First-principles data

At the r²SCAN level, Lu6Si4O17 (P2/c) shows an energy offset between the first and second valence bands of 0.19 eV.

According to HSE06, H5O9AgS2 (P21/c, no. 14) has a computed smallest direct band-gap energy Eg,dir of 5.63 eV and a bandgap calculated with spin–orbit coupling (SOC) of 5.52 eV.

According to r2SCAN+SOC, Cu2RaO4 (I41/a, no. 88) has a valence-band spin splitting of 0.00 meV, a linear spin-splitting coefficient for holes of 0.00 eV Å, a spin splitting of the conduction band of 0.00 meV and a spin-splitting parameter α of the conduction band of 0.00 eV Å.

According to r²SCAN, Ni4Hf3As4 (Pm, no. 6) has a maximum ρλ over the transport axes of 199 ×10⁻¹⁶ Ω m².